Calculated properties

HSE03 predicts that VMoSe2Te2 (space group P3m1) has a highest spin moment of any atom of 1.319 μ_B.
MS-PBEl predicts that ZrHfSe2Te2 (space group C2/m) (-2.4% biaxial strain in the (100) plane, other dimensions held) has a DOS near E_F (about ±0.2 eV) of 0.174 states/eV per atom.
HSE12s gives Ta10SiGe (space group C2/m) a computed energy band gap of 0.00 eV.
HSEsol predicts that FeTa5 (space group P4/mmm) has a stiffness matrix element C13 of 158.3 GPa, a stiffness matrix element C33 of 286.5 GPa, a stiffness matrix element C44 of 57.23 GPa, a highest spin moment of any atom of 2.347 μ_B, a VRH Poisson's ratio of 0.353 and a v_L (polycrystal) of 4.210 km/s.
r2SCAN+rVV10 predicts that AlBAsSb (space group R3m) (at 8 GPa) has a DOS near E_F (about ±0.2 eV) of 0.267 states/eV per atom and an average band velocity magnitude at E_F of 10.46 10⁵ m/s.
DFT (PBEsol) gives Al6WTaTi4 (space group C2/m) (remark: without LO-TO splitting) a highest Γ-point phonon frequency of 342 cm⁻¹.
hybrid DFT (HSE06) gives HfCd2O4 (space group Cmmm) a computed energy band gap of 2.91 eV.
r2SCAN50 gives HP1-SiS2 (space group P2_1/c) a computed E_g^dir of 7.078 eV.